First-principles data

According to r²SCAN, BiSc₂As (P6₃/mmc) has an atomic volume of 24 A^3/atom.

At the r²SCAN+rVV10 level, HfLiNaCl₆ (P3̄1c) shows an atomic volume of 24 A^3/atom.

According to r²SCAN, Ca3Zn3In (C2/m) has an atomic volume of 25 A^3/atom.

At the r²SCAN level, Hf2CBi (P63/mmc) shows an atomic volume of 18 A^3/atom.

According to r²SCAN, alpha-CsReO4 (I41/amd) has an atomic volume of 21 A^3/atom.

At the r²SCAN level, Cs₂Np₃O₁₄Se₂ (P1̄) shows an atomic volume of 19 A^3/atom.

According to r²SCAN, BaSr14Ca (P4/mmm) has an atomic volume of 55 A^3/atom.

According to r²SCAN+rVV10, TcHg₂F₅ (C2/m) has an atomic volume of 17 A^3/atom.